Calculations on CuScMg in I4mm, No. 107 with PET-OMat-S (machine-learned potential) yield a bulk modulus of 58 GPa.

Calculations on MgSr5S6 in C2/m, No. 12 (uniaxial strain ∥ [010]: +2.4%) with PET-OMat-S (machine-learned potential) yield an energy relative to the unstrained cell of 3.324 meV/atom and a uniaxial stress, positive in tension of 1.685 GPa.